CrSn2 in P6222, (0001) biaxial strain, ε = +0.75% by r²SCAN -> DOS within ~0.2 eV of EF 0.583 states/eV per atom, DOS spin polarization near EF -2.06 %, maximum local spin moment 3.930 μ_B
MgY2Ag in P4/mmm by OFR2 -> DOS within ~0.2 eV of EF 0.968 states/eV per atom, Fermi-surface average of vF 2.724 10⁵ m/s
SrLa3Mg4 in Cmmm by HSE06 -> DOS within ~0.4 eV of EF 0.865 states/eV per atom
W2MoRh in R-3m by r²SCAN -> atomic volume 15.5 Å3/atom
Ba2Y2Si2O in I4/mmm by rMS-RPBEl -> atomic volume 28.0 Å3/atom
α-SrSiO3 in C2/c, -1.5% biaxial strain in the (010) plane by r²SCAN -> electron effective mass 0.47 m₀
Ru2FeAl in Fm-3m, (110) biaxial strain, ε = +1.6% by LDA (remark: not the ground state) -> orbital part of the moment on the most strongly magnetic element 0.082 μ_B, E_strain 9.320 meV atom⁻¹, average in-plane stress (tensile positive) 7.197 GPa
SrPbZr3O8 in Cm by BLYP (remark: doubtful: it includes the strain energy of another functional's geometry) -> formation energy from the elements -3.12 eV per atom